Computed values

Crystal & Symmetry & Theory & Remark & Heat of formation [eV/atom] \\
\hline
GdPtSi & I41md & vdW-DF2 & doubtful: it includes the strain energy of another functional's geometry & -1.0 \\